Computed values

Ti→Ni substitution at the coincident-site-lattice interface of C54 TiSi₂(001) and cubic 3C-SiC(111) (Si-terminated), one solute atom per 0.59 nm², matched at 3:7 surface cells, rotated by 10.7°, SiC strained by 1.6% and 1%, with a the shortest axis and c the longest / GGA-PBEsol (remark: the same calculation in r2SCAN missed its lab check; an idealized interface, with no sites tried inside the SiC) / Rice-Wang embrittlement energy per solute atom, signed negative for embrittlers and positive for cohesion enhancers, solute ending up on the TiSi₂ fracture surface -0.37 eV
F impurity at the Ru(0001)/Ti(0001) CSL interface, solute coverage 1 atom per 1.01 nm², 16:13 coincidence cell, 13.9° rotation, Ti strained 2.2% and 2.2% / GGA-PBEsol (remark: the same calculation in r2SCAN missed its lab check; an idealized interface, with no sites tried inside the Ti; a lower structure may exist; a lower, rearranged form isn't counted; the conductor would break within itself first) / solute-induced change in the work of separation per solute atom in the Rice-Wang model, solute on the Ti side after fracture (negative = embrittling) -2.20 eV
Ge at the Σ3 (112)[1-10] symmetric tilt grain boundary in fcc Ir, one solute atom per 0.72 nm² / r²SCAN (remark: only its sign was checked against measurements) / ΔW_sep per solute atom (Rice-Wang), as-cleaved solute site, negative for embrittlement -1.67 eV / change in the Griffith work of interfacial separation due to the solute (solute left at the site where cleavage finds it) -0.37 J/m²
Ti at the coincidence interface of Ir(111) with bcc Ta(110), solute coverage 1 atom per 0.77 nm², 6:5 coincidence cell, 19.5° rotation, Ta strained 0.8% and -1.3% / GGA-PBEsol (remark: the same calculation in r2SCAN missed its lab check; an idealized interface, with no sites tried inside the Ta; the conductor would break within itself first) / solute-induced change in the work of separation per solute atom in the Rice-Wang model, solute on the Ir side after fracture (negative = embrittling) -0.46 eV
Hf at the coincidence interface of Cu(111) with Ta-terminated WC-type TaN(0001), one solute atom per 0.66 nm², matched at 4:3 surface cells, rotated by 30°, TaN strained by -0.6% and -0.6% / GGA-PBEsol (remark: the same calculation in r2SCAN missed its lab check; an idealized interface, with no sites tried inside the TaN; the conductor would break within itself first) / Rice-Wang embrittlement energy per solute atom, signed negative for embrittlers and positive for cohesion enhancers, solute ending up on the TaN fracture surface 0.67 eV
Mo at the Σ9 symmetric tilt grain boundary with [11̄0] tilt axis and (221) habit plane in fcc Rh, solute coverage of one atom per 0.87 nm² / r²SCAN (remark: only its sign was checked against measurements; the host has moments that may be an artifact) / change in Griffith work of interfacial separation per solute atom (Rice-Wang, negative if embrittling), solute at the energetically preferred site on either fracture surface -0.19 eV / change in work of separation per unit area (solute at its most stable site on either fracture surface) -0.04 J/m²
Ti substituting for Si at the Σ9 (221)[1-10] symmetric tilt grain boundary in fluorite CoSi2, one solute atom per 1.27 nm² / r²SCAN (remark: not checked against measurements) / ΔW_sep per solute atom (Rice-Wang), as-cleaved solute site, negative for embrittlement 1.37 eV / change in the Griffith work of interfacial separation due to the solute (solute left at the site where cleavage finds it) 0.17 J/m² / ΔE_seg,surf vs substitutional site in bulk CoSi₂, as-cleaved solute position, negative if bound 0.10 eV
S replacing Ir at the metastable variant of the coincidence interface between IrAl(110) and α-quartz SiO₂(0001) with O termination, 1 solute per 1.27 nm², 10:6 surface unit cell match, twist angle 0°, SiO₂ strain 1.4% and -0.6% / GGA-PBEsol (remark: the same calculation in r2SCAN missed its lab check; an idealized interface, with no sites tried inside the SiO2; the partner has distorted; the clean interface may be only metastable; the fracture surfaces are metastable; the conductor would break within itself first; the bare oxygen-rich face may have a lower form) / Rice-Wang embrittlement energy per solute atom, signed negative for embrittlers and positive for cohesion enhancers, solute ending up on the IrAl fracture surface -1.82 eV
Ni at the Mo(110)/TaN(0001) coincidence interface with Ta-terminated WC-type TaN, 1 solute per 1.05 nm², 15:14 surface unit cell match, twist angle 0.4°, TaN strain 1.4% and -0.7% / GGA-PBEsol (remark: the same calculation in r2SCAN missed its lab check; an idealized interface, with no sites tried inside the TaN) / solute-induced change in the work of separation per solute atom in the Rice-Wang model, solute on the Mo side after fracture (negative = embrittling) -0.32 eV
Ru_Al substitution at the CSL Σ3 (112)[11̄0] symmetric tilt boundary in Al₃Sc with the L1_2 structure, solute coverage of one atom per 1.64 nm² / r²SCAN (remark: not checked against measurements; the host has moments that may be an artifact; the cut leaves faces that lie above the crystal's plain ones) / change in Griffith work of interfacial separation per solute atom (Rice-Wang, negative if embrittling), solute at the energetically preferred site on either fracture surface -0.23 eV / change in work of separation per unit area (solute at its most stable site on either fracture surface) -0.02 J/m² / energy to transfer the solute from a substitutional site in bulk Al₃Sc to its most stable site on either fracture surface -0.44 eV
Ta at the Σ13 (510) symmetric tilt grain boundary about [001] in fcc Cu, solute coverage of one atom per 0.98 nm² / r²SCAN (remark: only its sign was checked against measurements) / change in Griffith work of interfacial separation per solute atom (Rice-Wang, negative if embrittling), solute at the energetically preferred site on either fracture surface 0.76 eV / change in work of separation per unit area (solute at its most stable site on either fracture surface) 0.12 J/m²
Y at the Σ5 (310)/[001] symmetric tilt GB in body-centred cubic Mo, solute coverage of one atom per 0.78 nm² / GGA-PBEsol (remark: only its sign in r2SCAN was checked against measurements) / change in Griffith work of interfacial separation per solute atom (Rice-Wang, negative if embrittling), solute at the energetically preferred site on either fracture surface -2.39 eV